Within PBE, ordered Al0.75Ga0.25N (C2/m) (pressure: 6 GPa) is found to have an a-axis length of 9.603 Å, a cell parameter along the b axis of 2.895 Å, a lattice constant c of 5.016 Å, a ρ_calc of 4.999 g/cm³, an average nearest-neighbor distance of 2.030 Å and an Al-site bond length averaged over the 6 nearest neighbours of 2.036 Å.
Within PBE+D3(BJ), ordered In0.5Ga0.5S (P-6m2) (uniaxially strained by -1.5% along [0001]) is found to have an a-axis length of 3.734 Å, a lattice constant c of 15.60 Å, a ρ_calc of 4.383 g/cm³, an average nearest-neighbor distance of 2.440 Å, a shortest S–neighbor distance in the first coordination shell of 2.382 Å and a distance from sulfur to the furthest atom in its first coordination sphere of 2.499 Å.
Within PBE, Bi2GeTe4 (I-4m2) is found to have an a-axis length of 6.230 Å, a lattice constant c of 12.27 Å, a ρ_calc of 6.979 g/cm³ and an average nearest-neighbor distance of 3.056 Å. Experimentally, Bi2GeTe4 (hexagonal, R-3m) has a density of 7.54 g/cm³.
cubic lithium iodide was studied in r²SCAN, where its a-axis length equals 5.995 Å, its ρ_calc equals 4.127 g/cm³, its average nearest-neighbor distance equals 2.997 Å, its shortest I–neighbor distance in the first coordination shell equals 2.997 Å and its distance from iodine to the furthest atom in its first coordination sphere equals 2.997 Å. In experiments on it, a = 6 Å (rock salt, X-ray diffraction) and the density is 4.06 g/cm³ (B1).
Within LDA, ordered Mg0.375Zn0.625O (Pm) (uniaxially strained by -1% along [001]) is found to have an a-axis length of 7.582 Å, a cell parameter along the b axis of 3.235 Å, a lattice constant c of 7.479 Å, a ρ_calc of 4.794 g/cm³, an average nearest-neighbor distance of 1.947 Å and a shortest O–neighbor distance in the first coordination shell of 1.938 Å.
BGaNP (P3m1) (pressure: 4 GPa) was studied in r2SCAN+rVV10, where its a-axis length equals 2.556 Å, its lattice constant c equals 8.691 Å, its ρ_calc equals 4.237 g/cm³, its average nearest-neighbor distance equals 2.016 Å, its shortest Ga–neighbor distance in the first coordination shell equals 2.556 Å and its distance from gallium to the furthest atom in its first coordination sphere equals 2.734 Å.
Within PBE, LaFe9Ga4C (I4/mcm) is found to have an a-axis length of 8.354 Å and a lattice constant c of 11.63 Å.
GdMo12P7Tm (P-6) was studied in PBE+U, where its a-axis length equals 10.63 Å and its lattice constant c equals 3.309 Å.
Within PBEsol, ordered PtGe0.5Si0.5 (Pm) (pressure: 6 GPa) is found to have an a-axis length of 5.629 Å, a cell parameter along the b axis of 3.596 Å, a lattice constant c of 11.91 Å, a ρ_calc of 13.52 g/cm³, an average nearest-neighbor distance of 2.438 Å and a shortest Pt–neighbor distance in the first coordination shell of 2.393 Å.
Within PBE, Co9TiV2 (R3m) is found to have an a-axis length of 5.010 Å and a lattice constant c of 18.25 Å.
Fe5Ni (Cmmm) (-0.75% biaxial strain in the (001) plane) was studied in PBE, where its a-axis length equals 4.012 Å, its cell parameter along the b axis equals 8.581 Å, its lattice constant c equals 4.071 Å, its ρ_calc equals 8.008 g/cm³, its average nearest-neighbor distance equals 2.461 Å and its shortest Ni–neighbor distance in the first coordination shell equals 2.465 Å.
CS2Ti2 (I4/mmm) ((001) in-plane biaxial strain of +1%) was studied in PBE+D3(BJ), where its a-axis length equals 4.089 Å, its ρ_calc equals 3.413 g/cm³, its average nearest-neighbor distance equals 2.243 Å, its shortest C–neighbor distance in the first coordination shell equals 2.044 Å, its distance from carbon to the furthest atom in its first coordination sphere equals 2.044 Å and its perpendicular strain ε⊥ along the (001) normal equals -1.103 %.
HfO7Sr3Ti (I4mm) was studied in r²SCAN, where its a-axis length equals 4.018 Å, its lattice constant c equals 20.58 Å, its ρ_calc equals 6.011 g/cm³, its average nearest-neighbor distance equals 2.133 Å, its shortest Hf–neighbor distance in the first coordination shell equals 2.009 Å and its distance from hafnium to the furthest atom in its first coordination sphere equals 2.096 Å.
Within PBEsol, anatase titanium(IV) oxide (uniaxially strained by -2.4% along [001]) is found to have an a-axis length of 3.799 Å, a lattice constant c of 9.323 Å, a ρ_calc of 3.943 g/cm³, an average nearest-neighbor distance of 1.934 Å, a shortest O–neighbor distance in the first coordination shell of 1.934 Å and a distance from oxygen to the furthest atom in its first coordination sphere of 1.965 Å. Experimentally, unstrained TiO2 (anatase, I41/amd) has a = 3.793, c = 9.512 Å and a density of 3.894 g/cm³ (298 K).
Within PBE+U, CrFe3O16V4 (C2) is found to have an a-axis length of 10.06 Å, a cell parameter along the b axis of 9.076 Å, a lattice constant c of 6.945 Å and a lattice angle β of the conventional cell of 107.2 degrees.
Within PBE, L12 PdPt3 is found to have an a-axis length of 3.957 Å, a ρ_calc of 18.53 g/cm³, an average nearest-neighbor distance of 2.798 Å, a shortest Pt–neighbor distance in the first coordination shell of 2.798 Å and a distance from platinum to the furthest atom in its first coordination sphere of 2.798 Å.